At the PBEsol level, the Pt3SeTe5 (10-10) surface (space group P31m, #157) (18.1 Å film) shows a surface energy of 0.92 J m-2.